Computed values

pristine p(2×2)-reconstructed Si(100) with buckled dimers, C atom (bonded to 3 H and C) of intact adsorbed acetic acid, coverage 0.85 per nm² by r2SCAN+rVV10 -> bond length d(C-H) 1.09 Å, d_C-C 1.50 Å, Δz above the uppermost heavy atom of the adsorbate-free surface 2.5 Å
bare (010) surface of NiSi (space group Pnma, b < a and b < c), C atom (bonded to 2 H and 2 C) of intact adsorbed EtCOOH, coverage 0.89 per nm² by r2SCAN+rVV10 (remark: the thin slab distorts; the surface is metastable, as it has a lower form; at best metastable, as a reacted form is lower; a bond of the surface opens) -> bond length d(C-H) 1.10 Å, d_C-C 1.52 Å, Δz above the uppermost heavy atom of the adsorbate-free surface 3.0 Å